Simulation summary

- pseudomorphic Cu/Al(110): PBEsol (remark: the same calculation in r2SCAN+rVV10 missed its lab check on wetting; includes a change of the substrate itself) formation energy per atom of monolayer 1 relative to the unstrained bulk metal (negative = wetting) -0.11 eV, Δγ = (EML/sub − E_sub − N E_bulk)/A -0.15 J m⁻², per-atom atomization energy of the first adsorbed monolayer, to free atoms and the bare substrate 4.18 eV, E_buried − E_overlayer per film atom, for the first monolayer under the top substrate layer 0.12 eV
- corundum (Al2O3), Cu_Al center, charge 0, spin 1, about C3 symmetry, nucleus: Al with 6 O at 1.86 to 1.97 Å, 2.64 Å from the atom with the most spin: HSE06 (remark: the isotropic part lacks core polarization) isotropic ²⁷Al HFCC -3.79 MHz, ²⁷Al dipolar hyperfine coupling b (A∥ = a_iso + 2b) 0.69 MHz
- clean RuAl(110) surface, Si atom (in C2H6Si; bonded to 2 C, and to 2 Ru of the surface) of reacted SiMe2Cl2 (split into C2H6Si (on Ru) and 2 × Cl (on Al and Ru)), adsorption density 1.00 nm⁻²: r2SCAN+rVV10 (remark: other products may be lower) Si-C bond distance 1.89 Å, silicon–ruthenium bond distance to the surface 2.39 Å, height h above the top non-H atom of the adsorbate-free slab 2.0 Å
- S at the Ir(111)/α-Al2O3(0001) coincidence interface with Al-terminated α-Al2O3, solute coverage 1 atom per 0.77 nm², 3:1 coincidence cell, 30° rotation, Al2O3 strained -1.1% and -1.1%: r2SCAN (remark: not checked against measurements; an idealized interface, with no sites tried inside the Al2O3; the cell's two interfaces act on each other across the thin layer) ΔE_seg for the most stable segregation site, bulk Ir substitutional reference (negative = attractive) -1.48 eV
- bare Si(100) p(2×2) surface with tilted dimers, surface Si atom (bonded to 3 Si, and to Si of the adsorbate; 0.4 Å below the adsorbate-free surface's top heavy atom) beside reacted SiI4 (split into I2Si (on Si) and 2 × I (on Si)), adsorption density 0.85 nm⁻²: r2SCAN ΔSCF on r2SCAN+rVV10 geometries (remark: its lab check passed, but had no case like this; other products may be lower) Si 2p3/2 core ionization energy (relative to the vacuum level of the surface with no adsorbate, calibrated using one experimental peak) 104.09 eV, Si 2p3/2 CLS relative to the substrate component -0.15 eV, initial-state contribution to the Si 2p3/2 core-level shift relative to the substrate peak -0.15 eV, screening component of the substrate-referenced silicon 2p3/2 binding-energy shift 0.00 eV
- cubic C (Fd-3m), N_C center: HSE06 (remark: this method missed its lab check on levels) free-to-bound emission linewidth at room temperature (hole capture in charge state 0) 0.78 eV
- AlN (P63mc), ordered alloy with As substituting for 1 of 8 N atoms, wurtzite phase, neutral Al8N7As cell with P3m1 symmetry, sheared on the (10-10) plane in the [-12-10] direction, all other stresses relaxed to zero: RPBE Cauchy shear stress at 17.5% shear strain 11.3 GPa, Cauchy shear stress at 19.2% shear strain 11.4 GPa, Cauchy shear stress at 20.1% shear strain 11.3 GPa, Cauchy shear stress at 21% shear strain 11.3 GPa, Cauchy shear stress at 24.5% shear strain 11.6 GPa, Cauchy shear stress at 28% shear strain 11.3 GPa
- otherwise H-covered 4H-SiC(000-1), reaction CH3* + H* → CH2* + H2(g) (elimination from an adsorbed fragment; the group's H leaves with the other site's H) at two neighbouring top atoms (C-CH3 and C-H), 0.98 nm² cell: HSE06-D3(BJ)//r2SCAN+rVV10 (remark: not checked against measurements) ΔE_rxn (to separated products) 4.21 eV, reaction energy (to the adsorbed products, before desorption) 4.12 eV, ΔE_des (gaseous product) 0.09 eV
- bare (0001) β-Si3N4, surface N atom (bonded to 3 Si, and to Al of the adsorbate; level with the adsorbate-free surface's top heavy atom) beside intact adsorbed AlMe3, adsorption density 0.67 nm⁻²: HSE06 ΔSCF on r2SCAN+rVV10 geometries (remark: its lab check passed, but had no case like this; the surface is metastable, as it has a lower form; at best metastable, as a reacted form is lower) N 1s core ionization energy (relative to the vacuum level of the surface with no adsorbate, calibrated using one experimental peak) 403.96 eV, N 1s CLS relative to the substrate component 1.31 eV
- α-quartz SiO2(0001) slab terminated with 9.7 fluorine atoms per nm², etch step (*O)2SiF2 + CHF3(g) → (*O)SiF3 + *OCHF2 (CHF3 breaking the Si-O back bond), 1.44 nm² supercell: transition-state theory on rev-vdW-DF2//r2SCAN+rVV10 (remark: r2SCAN+rVV10 missed its lab check on barriers) log10(r/s⁻¹) for barrier crossing per vacant site from the gas at 1 Torr and 25 °C -45.9, log10(r/s⁻¹) for barrier crossing per vacant site from the gas at 1 Torr and 250 °C -25.9, log10(r/s⁻¹) for barrier crossing per vacant site from the gas at 1 Torr and 600 °C -15.0, common logarithm of the rate coefficient in s⁻¹ for crossing the barrier from the adsorbed state at 25 °C -37.5, common logarithm of the rate coefficient in s⁻¹ for crossing the barrier from the adsorbed state at 250 °C -16.8
- gas-phase dissociation BCl2(acac) → BCl(acac) + Cl, acac: acetylacetonato: B2GP-PLYP-D3(BJ)//ωB97X-D3(BJ) (remark: not checked against measurements) BDE at 0 K 3.34 eV
- Ca/O co-substituted wurtzite Al0.75Sc0.25N (2.08% of cation sites Ca, 2.08% of anion sites O), 0 GPa, Al35Sc12CaN47O quasirandom supercell, single configuration, one polar domain: r2SCAN (remark: not checked against measurements) elastic stiffness C11 319 GPa, elastic stiffness C12 144 GPa, elastic stiffness C13 126 GPa, elastic stiffness C33 242 GPa, elastic stiffness C44 102 GPa
- overlayer of CHC on Si-terminated TiSi(210) (b < c < a setting), 0.97 nm² surface supercell: optB88-vdW//rev-vdW-DF2 (remark: not checked against measurements; the surface itself rearranges) E_form per adsorbate (mean, 6.2 nm⁻², reference states CH4(g), H2(g)) 3.13 eV, E_form per adsorbate (mean, 7.2 nm⁻², reference states CH4(g), H2(g)) 3.23 eV, E_form per adsorbate (mean, 9.2 nm⁻², reference states CH4(g), H2(g)) 3.38 eV
- reaction SiClOH* → SiOH* + Cl* on Ru/Si-terminated CsCl-type RuSi(110): rev-vdW-DF2 (remark: not checked against measurements) energy change of the surface reaction, each species adsorbed on its own 0.42 eV
- TiN(111), with a full layer of O in the places of the next N, and H on one O in three, inhibitor layer of trimethoxy(propyl)silane (bound by Si(nPr)(OMe)3 + H* → SiC5H13O2* + CH4O), 1.62 nm² cell: RPBE//r2SCAN+rVV10 (remark: r2SCAN+rVV10 missed its lab check on layers' densities and losses) saturation density of molecules, until sites are exhausted or further molecules bind over 0.5 eV more weakly than the first 1.8 molecules per nm²
- wurtzite GaN doped with Ge (6.25% of cation sites), charge-compensated by cation vacancies (2.08% of cation sites), 0 GPa, Ga44Ge3N48 quasirandom supercell, single configuration, one polar domain: PBEsol (remark: not checked against measurements) piezoelectric stress constant e33 0.77 C/m², piezoelectric stress constant e31 -0.41 C/m², piezoelectric stress constant e15 -0.30 C/m², e31,f -0.60 C/m²